{"formula": "In on Si's site with added H near the interface of pseudomorphic Si0.75Ge0.25 on Si(001)", "case": "at a depth of 3.4 Å in the Si0.75Ge0.25 from interface 1", "xc": "r²SCAN", "remark": "one site in one model; not checked against measurements", "binding energy (positive if bound) relative to interstitial H 8.3 Å into the Si0.75Ge0.25 (Fermi level at the VBM of Si0.75Ge0.25) [eV]": 0.98, "binding energy (positive if bound) relative to interstitial H 8.3 Å into the Si0.75Ge0.25 (Fermi level at mid-gap of Si0.75Ge0.25) [eV]": 0.91, "binding energy (positive if bound) relative to interstitial H 8.3 Å into the Si0.75Ge0.25 (Fermi level at the CBM of Si0.75Ge0.25) [eV]": 0.34}
{"formula": "amorphous gallium zinc oxide with an atomic Ga:Zn ratio of 2:1", "case": "O atom (bonded to 2 Ga and 1 Zn; 3.95 Å from the defect) at an O vacancy (charge +2; the missing O was bonded to 2 Ga and 1 Zn; nearest metals Zn at 1.9 Å, Ga at 2.5 Å, Ga at 2.8 Å, Ga at 2.8 Å and Ga at 3.2 Å)", "xc": "HSE06 on r2SCAN geometries", "remark": "such values missed their lab check; a learned potential made the glass", "quadrupole coupling C_Q of ¹⁷O [MHz]": 4.98}
{"formula": "F-43m AlAs with [Si_As] = 1.4×10²¹ cm⁻³ (6.25% of As sites)", "case": "neutral dopants arranged periodically, fixed undoped r2SCAN cell, without spin-orbit interaction", "xc": "LAK on r2SCAN geometries", "remark": "the same calculation in HSE06 missed its lab check", "optical effective mass (undoped host with as many holes in rigid bands) [m_e]": 0.593, "unscreened plasma energy (undoped host with as many holes in rigid bands) [eV]": 1.78}
{"formula": "substitutional Mg on the Si site 0.5 Å below the Si/Ti-terminated C54-TiSi2(131) surface", "case": "shortest axis a, longest axis c", "xc": "BEEF-vdW on rescaled rev-vdW-DF2 geometries", "remark": "the same calculation in rev-vdW-DF2 missed its lab check on pure metals", "substitution energy (Mg taken from solid Mg, Si returned to solid Si) [eV]": 0.48, "segregation energy (from the like site 4.6 Å deep, negative if this site is favored) [eV]": -1.11}
{"formula": "polar orthorhombic (Pca21) HfO2 with N on 3.12% of the anion sites and compensating vacancies on 1.56% of the O sites", "case": "(111) film at +2% biaxial strain, Hf32O61N2 cell, uniform polarization reversal with oxygen crossing the cation planes, through Pbcm", "xc": "r²SCAN", "remark": "not checked against measurements", "switching barrier [meV per formula unit]": 193.9, "energy of the reversed state relative to the start, with the dopants left in place [meV per formula unit]": 16.7, "spontaneous polarization (half the charge switched along c) [μC/cm²]": 72.1}
{"formula": "bare Ni(111)", "case": "ordered monolayer of the alcohol C8H18O (R-OH → RO* + ½ H2, R = octyl)", "xc": "rev-vdW-DF2", "remark": "this kind of calculation missed its lab check", "packing density with the lowest energy per molecule (out of 3.85, 4.81 and 5.5) [molecules/nm²]": 3.85}
{"formula": "α-cristobalite SiO2(101) with 4.9 single silanols per nm²", "case": "band of the Si-O stretch of O bonded to Hf and Si (mixed with the Hf-O stretch of O bonded to Hf and Si; one mode per cell) at the reacting site before the step O-HfCl3* + tBuOH → O-HfCl2(OtBu)* + HCl (earlier: HfCl4 binds at O-H and loses Cl as HCl), 1.6 nm² cell", "xc": "r2SCAN+rVV10", "remark": "not checked against measurements", "infrared intensity (per cell, field normal to the surface) [km/mol]": 360}
{"formula": "substitutional Ge on the Ru site in amorphous Ru80P20", "case": "averaged over sites", "xc": "r²SCAN", "remark": "not checked against measurements; a learned potential made the glass; sites were chosen for an easy hop of the host's atom", "binding energy to a neighbouring Ru vacancy (positive if they attract) [eV]": 0.31, "barrier to hop into a neighbouring Ru vacancy [eV]": 0.49}
{"formula": "amorphous indium zinc oxide with an atomic In:Zn ratio of 1:1", "case": "O atom (bonded to 2 In and 1 Zn; 3.55 Å from the defect) at an O vacancy (charge 0; the missing O was bonded to 2 In and 2 Zn; nearest metals Zn at 1.7 Å, In at 1.8 Å, In at 2.1 Å, Zn at 2.3 Å and Zn at 3.0 Å)", "xc": "r²SCAN", "remark": "such values missed their lab check; a learned potential made the glass", "quadrupole coupling C_Q of ¹⁷O [MHz]": 4.59, "field-gradient asymmetry η": 0.70}
{"formula": "tetragonal rutile stannic oxide", "case": "nearest-neighbor F_O–Ga_Sn pair, charge +1, spin 1/2, about Cs symmetry, nucleus: O with 1 Ga at 1.97 Å and 2 Sn at 2.09 to 2.10 Å, 2.77 Å from the atom with the most spin, mean of 2 alike", "xc": "HSE", "isotropic ¹⁷O hyperfine coupling a [MHz]": -4.30, "axial ¹⁷O hyperfine coupling b (A∥ = a + 2b) [MHz]": -5.43, "quadrupole coupling eQVzz/h of ¹⁷O [MHz]": 6.59, "field-gradient asymmetry η": 0.20, "net spin on the atom (in its Voronoi cell) [electrons]": 0.028, "net s spin on the atom (in its PAW sphere) [electrons]": 0.001}
{"formula": "gaseous Al(EtCp)", "case": "name: (ethylcyclopentadienyl)aluminium", "xc": "G0W0@ωB97X-D3(BJ)//ωB97X-D3(BJ)", "remark": "not checked against measurements", "binding energy of occupied level 8 (counted from the highest, with levels of like energy grouped) [eV]": 14.5, "binding energy of occupied level 9 (counted from the highest, with levels of like energy grouped) [eV]": 14.7, "binding energy of occupied level 10 (counted from the highest, with levels of like energy grouped) [eV]": 15.5, "binding energy of occupied level 11 (counted from the highest, with levels of like energy grouped) [eV]": 16.9, "binding energy of occupied level 12 (counted from the highest, with levels of like energy grouped) [eV]": 17.8, "binding energy of occupied level 13 (counted from the highest, with levels of like energy grouped) [eV]": 18.2}
{"formula": "hydrogen interstitial (H_i) in a-In-Sn-Zn-O with In:Sn:Zn = 1:1:1", "xc": "HSE06 (relaxed in HSE06)", "remark": "a learned potential made the glass; not checked against measurements; the RPA puts such levels lower in energy; some of its traps are shallow in r2SCAN, and may ionise in a larger cell", "standard deviation over samples of the transition level (+1/-1, between each charge's most stable site) [eV]": 0.21}
{"formula": "InSb (F-43m) with Be on 6.25% of the In sites (9.0×10²⁰ cm⁻³)", "case": "periodic array of neutral dopants, at the undoped r2SCAN+rVV10 lattice, no spin-orbit coupling", "xc": "r²SCAN", "remark": "not checked against measurements", "shift of the valence band edge on doping (aligned at the host's cores) [eV]": 0.051, "spectral weight kept by the valence band edge [%]": 97, "share of the valence band edge on Be [%]": 0.7, "shift of the conduction band edge on doping (aligned at the host's cores) [eV]": 0.110, "spectral weight kept by the conduction band edge [%]": 99, "share of the conduction band edge on Be [%]": 2.0}
{"formula": "reaction Ti(CH3NCH2)(N(CH3)2)3* → Ti(N(CH3)2)3* + CH3NCH2* on Si/Ti-terminated Ti5Si3(0001)", "xc": "rev-vdW-DF2", "remark": "this method puts whole depositions too far uphill; the program warned about an electronic state", "reaction energy (each species adsorbed separately) [eV]": -1.45}
{"formula": "gas-phase dissociative ionization e⁻ + NbCl5(PMe3) → NbCl4(PMe3) + Cl⁺ + 2 e⁻", "xc": "PBE0-D3(BJ)//ωB97X-D3(BJ)", "remark": "not checked against measurements", "thermochemical threshold energy at 0 K [eV]": 15.93}
{"formula": "second transition state in the aqueous cleavage of the Si-O bond of Si(OH)F2-OH by HF with HCl", "case": "3 further explicit waters, etchant at 1 mol/L, its parts already together, associative path; at this point: H transfer", "xc": "ωB97M-V/SMD//B3LYP-D4", "Si-O Wiberg bond order (bond to the leaving group)": 0.55, "intrinsic atomic orbital charge on the central Si [e]": 2.04, "intrinsic atomic orbital charge on the leaving O [e]": -0.74}